Computed values

| Crystal | Symmetry | Case | Functional | Remark | Calculated smallest direct gap [eV] |
|---|---|---|---|---|---|
| RbNaLi2O2 | #31 | - | HSE06@PBE | - | 3.108 |
| In2GaP2As (11-20) surface | #156 | 8.2 Å thick film | HSE03 | - | 1.820 |
| InGaAsSb (11-20) surface | #156 | 8.7 Å thick film | LDA | - | 0.846 |
| ordered Cs0.5Rb0.5H (11-20) surface | #166 | 4.4 Å thick film | PBE+D3(BJ) | doubtful | 3.158 |